{"compound": "amorphous In-Zn mixed oxide with a molar In-to-Zn ratio of 2:1", "system": "O atom (bonded to 3 In and 1 Zn; 3.97 Å from the defect) at interstitial H (charge -1; as H on metal; nearest metals In at 1.9 Å, In at 1.9 Å, In at 2.5 Å, In at 3.1 Å and In at 3.4 Å)", "method": "r²SCAN", "remark": "such values missed their lab check; a learned potential made the glass; the structure isn't a minimum in HSE06; usually not the lowest form at this charge; includes a lasting rearrangement of the glass", "¹⁷O quadrupole coupling C_Q (eQV_zz/h) [MHz]": -2.46, "quadrupole asymmetry parameter η": 0.36}
{"compound": "gaseous AlMe3(OMe2)", "system": "name: (dimethyl ether)trimethylaluminium", "method": "G0W0@ωB97X-D3(BJ)//ωB97X-D3(BJ)", "remark": "not checked against measurements", "binding energy of occupied level 8, counted from the highest, with levels of like energy grouped [eV]": 15.4, "binding energy of occupied level 9, counted from the highest, with levels of like energy grouped [eV]": 17.6, "binding energy of occupied level 10, counted from the highest, with levels of like energy grouped [eV]": 17.6, "binding energy of occupied level 11, counted from the highest, with levels of like energy grouped [eV]": 18.0, "binding energy of occupied level 12, counted from the highest, with levels of like energy grouped [eV]": 21.1, "binding energy of occupied level 13, counted from the highest, with levels of like energy grouped [eV]": 22.6}
{"compound": "HfSiO4", "space_group": "I41/amd", "system": "La–La defect pair (La_Hf–La_Hf), charge -1, spin 1/2, about C2h symmetry, nucleus: O with 1 Si at 1.62 Å, 1 Hf at 2.11 Å and 1 La at 2.45 Å, 2.98 Å from the atom with the most spin, mean of 4 alike", "method": "HSE", "oxygen-17 hyperfine interaction tensor eigenvalue closest to zero [MHz]": 1.09, "¹⁷O A-tensor eigenvalue of intermediate magnitude [MHz]": 1.11, "oxygen-17 hyperfine interaction tensor eigenvalue farthest from zero [MHz]": -4.88, "A_iso^core(¹⁷O) [MHz]": 1.51}
{"compound": "α-cristobalite SiO2(101) with a single-silanol density of 4.9 nm⁻²", "system": "reaction O-H* + Si(NMe2)4 → O-Si(NMe2)3* + HNMe2 (first ligand exchange), cell area 1.63 nm²", "method": "HSE06-D3(BJ)//r2SCAN+rVV10", "post-reaction slab LUMO (vs. vacuum, any volatile product removed) [eV]": -0.78}
{"compound": "oxygen-deficient Hf0.5Zr0.5O2 in the antipolar Pbca phase, with 1.56% of oxygen sites empty and no charge compensation", "system": "epitaxially strained to the (001) plane of the polar phase at +2% biaxial strain, in its own lowest-energy orientation, single Hf16Zr16O63 SQS", "method": "DFT-LDA", "remark": "not checked against measurements", "calculated band gap (counting any defect levels) [eV]": 1.3}
{"compound": "the reaction OC(O)CFO* → CFO* + CO2* on Ir(100)", "method": "RPBE//rev-vdW-DF2", "activation energy from the adsorbed reactant [eV]": 1.25}
{"compound": "single-layer AgAlP2S6 with the CuInP2S6 structure", "system": "PE phase, fixed FE cell", "method": "r²SCAN", "remark": "not checked against measurements; it has no polar well", "ΔE relative to the polar state [meV per 10-atom cell]": -0.04}
{"compound": "Pca2₁ Hf0.25Zr0.75O2 with 6.25% Sr on cation sites, compensated by vacancies on 3.12% of O sites", "system": "stress-free, Zr23Hf7Sr2O62 SQS supercell, one configuration", "method": "r²SCAN", "remark": "not checked against measurements", "calculated band gap (counting any defect levels) [eV]": 4.0}
{"compound": "cubic Y2O3", "system": "Zr–Al defect pair (Zr_Y–Al_Y), charge -1, on the Y site with 6 O at 2.25 to 2.33 Å, atom: Al with 3 O at 1.82 to 1.86 Å and 2 Y at 2.98 to 2.99 Å, part of the defect", "method": "PBEsol ΔSCF on r2SCAN geometries", "remark": "such values missed their lab check, which had only other elements", "Al 2p core-level shift with respect to Al_Y in the 0 charge state [eV]": -1.39}
{"compound": "non-crystalline HfO2 on top of a single WSe2 monolayer", "system": "W atom (bonded to 1 F at 2.22 Å and 5 Se at 2.49 to 2.53 Å; bonded to the added F; 3.1 Å into the monolayer WSe2 from the other interface) at a Se vacancy with added 2 F (charge 0; 1.3 Å into the monolayer WSe2 from the interface) in a stack", "method": "HSE06 on HSE06+D3(BJ) geometries", "remark": "one small model of the interface", "IAO partial charge on W in the ground state [e]": 0.47}
{"compound": "wurtzite GaN with 8.33% Sr and 8.33% Hf on the cation sublattice", "system": "single-domain, fully relaxed Ga40Sr4Hf4N48 supercell, one special quasi-random structure", "method": "r2SCAN+rVV10", "remark": "not checked against measurements", "C11 [GPa]": 288, "C12 [GPa]": 131, "C13 [GPa]": 105, "C33 [GPa]": 297, "C44 [GPa]": 77}
{"compound": "dangling bond on a Si atom bonded to three N, with Br added, near the interface of SiO2 on Si3N4", "system": "6.8 angstroms inside the Si3N4 (amorphous) from interface 1", "method": "r²SCAN", "remark": "one site in one model; a nearby site is lower; a lower state of another sort isn't counted; the site was built around H, so may be tight; a lower structure may be missing; not checked against measurements", "binding energy with respect to atomic Br (positive = exothermic binding), q = 0 → 0 [eV]": 2.77}
{"compound": "alpha-Al2O3", "space_group": "R-3c", "system": "F on O's site, charge -1, C1 symmetry, atom: the defect's F, with 2 Al as neighbours", "method": "RPBE at r2SCAN's lattice", "ωE (stiffest axis, all other atoms clamped) [cm⁻¹]": 520}
{"compound": "GaP", "system": "Li-for-Ga substitution, charge -1, spin 1/2, about C3v symmetry, nucleus: P with 3 Ga at 2.34 Å and 1 Li at 2.54 Å, with the most spin", "method": "r2SCAN on HSE06 geometries", "site spin magnetisation (Voronoi-cell integration) [electrons]": 0.340}
{"compound": "bond-breaking step CH2NC* → CH2* + CN* on η2-CuAl(001) (b < c < a) terminated in Al/Cu", "method": "rev-vdW-DF2", "remark": "not checked against measurements", "reaction energy E_rxn, non-interacting separate adsorbates [eV]": -0.59}
{"compound": "metathesis reaction RuH2(O)F2 + SiH4 → RuH3(O)F + SiH3F in the gas phase", "method": "ωB97M-V//ωB97X-D3(BJ)", "quantum tunnelling correction factor at 100 °C from the Eckart model for the highest transition state": 1, "quantum tunnelling correction factor at 200 °C from the Eckart model for the highest transition state": 1, "quantum tunnelling correction factor at 300 °C from the Eckart model for the highest transition state": 1, "quantum tunnelling correction factor at 400 °C from the Eckart model for the highest transition state": 1}
{"compound": "initially bare Cu(100), after adsorbing 11.8 F per nm²", "system": "1.01 nm² cell", "method": "RPBE//r2SCAN+rVV10", "remark": "a rebuilt layer, which a real surface needn't reach; r2SCAN+rVV10 missed its lab check on level shifts", "work function Φ [eV]": 6.30, "change in work function from the unmodified surface [eV]": 1.96}
{"compound": "bare Ge(111), with adatoms and rest atoms (2×2)", "system": "etch step XeF2(g) → 2 F (each on 1 Ge) + Xe (near the surface, with no covalent bond to it) (XeF2 breaking its Xe-F bond), 1.66 nm² cell", "method": "HSE06-D3(BJ)//r2SCAN+rVV10", "remark": "its k-points omit Γ, so the gap may be too wide", "calculated E_gap (thin slab, incl. surface states, before reaction) [eV]": 0.86, "slab HOMO energy vs. vacuum before the reaction step [eV]": -4.88, "slab LUMO energy vs. vacuum before the reaction step [eV]": -4.01, "calculated bandgap of the thin slab with surface states in the adsorbed-product configuration [eV]": 0.68}
{"compound": "amorphous Ga-Zn oxide (Ga:Zn = 5:1)", "system": "Ga atom (neighbours O at 1.80, 1.82 and 1.86 Å; nearest metal Ga at 2.59 Å; 2.47 Å from the defect) at an O vacancy holding one H (charge 0; as H on metal; the missing O was bonded to 3 Ga; nearest metals Ga at 1.8 Å, Ga at 1.9 Å, Ga at 2.5 Å, Ga at 3.0 Å and Zn at 3.0 Å)", "method": "r²SCAN", "remark": "a learned potential made the glass; this form is never the stable one in HSE06", "site-projected s spin magnetisation (PAW sphere) [electrons]": 0.022, "p spin population ρp inside the atom's PAW sphere [electrons]": 0.056, "on-site d spin population (PAW sphere) [electrons]": 0.024}
{"compound": "ZnSe", "system": "Se vacancy, net charge +2 e", "method": "PBEsol (partly with r2SCAN force constants) + T-matrix", "remark": "not checked against measurements; the defect's scattering is probably a little low; a charged defect's resonance can depend on the cell's size; a lower structure may have been missed; this charge state may not be the stable one", "lowest-lying phonon scattering resonance frequency, phase-shift derived, sharp or broad [THz]": 2.8}
{"compound": "bare TiN(100)", "system": "C atom (bonded to 3 H and O; one of 3 alike) of intact adsorbed Si(nPr)(OMe)3, coverage 0.56 per nm²", "method": "r2SCAN ΔSCF on r2SCAN+rVV10 geometries", "remark": "not checked against measurements; the hole is probably overscreened in this small cell", "core-level C 1s binding-energy shift (relative to C bonded to 3 H and O in gaseous Si(nPr)(OMe)3, a mean over 3 such atoms, after adding the adsorbate-free surface's work function) [eV]": -1.87, "final-state (screening) part of the C 1s shift (relative to C bonded to 3 H and O in gaseous Si(nPr)(OMe)3, a mean over 3 such atoms, after adding the adsorbate-free surface's work function) [eV]": -2.09}
{"compound": "gas-phase Mg(OH)(N,N'-dimethylacetamidinato) → Mg(OH) + N,N'-dimethylacetamidinato", "system": "Me-amd: N,N'-dimethylacetamidinato", "method": "r2SCAN-D4//ωB97X-D3(BJ)", "remark": "not checked against measurements", "bond dissociation energy at 0 K [eV]": 4.07}
{"compound": "monoclinic HfO2", "space_group": "P21/c", "system": "La on Hf's site next to W on Hf's site, charge 0, spin 1/2, about C1 symmetry, nucleus: La with 7 O at 2.25 to 2.44 Å, part of the defect, 3.36 Å from the atom with the most spin", "method": "HSE", "site spin magnetisation (Voronoi-cell integration) [electrons]": 0.001}
{"compound": "transition state of the gas-phase protolysis SiH(CH3)3 + CH3C(O)OH → SiH(CH3)2(OC(CH3)(O)) + CH4", "system": "singlet pathway", "method": "ωB97X-D3(BJ)", "imaginary frequency magnitude [cm⁻¹]": 1246, "Hirshfeld fragment charge (first reactant) [e]": 0.04}
{"compound": "N on O's site near the interface of amorphous SiO2 on amorphous InGaZnO4", "system": "0.3 Å into the amorphous SiO2 from interface 1, at a site bonded to 1 In + 1 Si + 1 Zn", "method": "HSE", "remark": "one site in one model; a metastable level; a nearby site is lower; a lower state of another sort isn't counted; includes a wider rearrangement of the stack; not converged with the cell's size; an unsure charge correction; its depth differs with its charge; this method missed its lab check", "Fermi level above the amorphous SiO2 VBM at which charge states +4 and +3 have equal formation energy [eV]": 2.00, "(+4/+3) charge transition level below the CBM of amorphous SiO2 [eV]": 5.48}
{"compound": "clean (010) surface of β-Ga2O3", "system": "surface Ga atom (bonded to 5 O; 1.7 Å below the adsorbate-free surface's top heavy atom) beside intact adsorbed hexafluoroacetylacetone (enol), surface coverage 0.73 nm⁻²", "method": "HSE06 ΔSCF on r2SCAN+rVV10 geometries", "remark": "its lab check passed, but had no case like this; the surface is metastable, as it has a lower form; at best metastable, as a reacted form is lower; a bond of the surface opens", "ΔEB(Ga 2p3/2) relative to the substrate line [eV]": 0.04}
{"compound": "a single Al adatom on Al(111) with Cu in a quarter of its top layer", "method": "RPBE", "remark": "the same calculation in r2SCAN+rVV10 missed its lab check on metal adatoms; the added element's arrangement is assumed", "adatom binding energy relative to the free atom (negative = bound) [eV]": -2.810}
{"compound": "alpha-GeSe", "system": "I-for-Se substitution", "method": "r2SCAN+rVV10 with HSE06 band edges", "remark": "a further charge may be stable; this method missed its lab check", "only stable charge state [e]": 1}
{"compound": "reaction Mo(CH2CHCH2)Cp(CO)2* → Mo(CH2CHCH2)(CO)2* + (Cp)* on Mo(321)", "method": "optB88-vdW//rev-vdW-DF2", "remark": "the same calculation in rev-vdW-DF2 missed its lab check; an adsorbate's ring lies on the surface, and has nearly left its metal", "activation energy from the adsorbed reactant [eV]": 0.51}
{"compound": "Si2Cl6 adsorbed on Ni-terminated δ-Ni2Si(100) (axes b < a < c) precovered with 22.9 Ni per nm²", "system": "1.05 nm² cell", "method": "rev-vdW-DF2", "q_Bader(ads) [e]": -0.11, "ΔΦ (after minus before adsorption) [eV]": -0.88, "highest adsorbate normal-mode frequency (harmonic approximation) [cm⁻¹]": 561}
{"compound": "CdTe", "space_group": "F-43m", "system": "under hydrostatic tension", "method": "r²SCAN", "remark": "not checked against measurements; in r2SCAN an instability sets in before the peak", "first-peak true stress of the perfect crystal under hydrostatic tensile loading [GPa]": 6.29, "mean linear strain ε_eng at σ_peak [%]": 14, "ideal strength normalized by the triaxial modulus 3B": 0.052}
{"compound": "HfZrO4", "space_group": "Pc", "system": "La on Hf's site next to Ta on Hf's site, polar orthorhombic phase, Hf and Zr in alternate (001) planes, charge -1, spin 1/2, about C1 symmetry, nucleus: O with 1 Ta at 2.14 Å, 2 Zr at 2.15 to 2.26 Å and 1 Hf at 2.26 Å, 2.14 Å from the atom with the most spin", "method": "r2SCAN on HSE06 geometries", "¹⁷O CQ [MHz]": 0.92, "site spin magnetisation (Voronoi-cell integration) [electrons]": 0.042}